* complex of one oxygen vacancy and 2 hydrogen atoms near the a-HfO2/a-SiO2 interface, 2.0 Å into the amorphous HfO2 from interface 1: r2SCAN meta-GGA (remark: one site in one model; the passivant doesn't stay bonded at the defect; the defect moves or rebonds away from this site; an unsure charge correction; the same calculation in HSE06 missed its lab check) ε(+4/+2) − E_VBM, a-HfO2 1.78 eV
* missing O atom near the interface of amorphous HfO2 with amorphous Al2O3, 1.9 Å into the amorphous Al2O3 from interface 1, at a site bonded to 3 Al: HSE06 hybrid DFT (remark: one site in one model; a metastable level; not converged with the cell's size; a lower structure may be missing; this method missed its lab check) ε(+2/+1) − E_VBM, a-HfO2 4.32 eV, depth of the (+2/+1) defect level below the conduction band edge of amorphous HfO2 1.24 eV, ε(+2/+1) − E_VBM, a-Al2O3 4.39 eV, depth of the (+2/+1) defect level below the conduction band edge of amorphous Al2O3 1.04 eV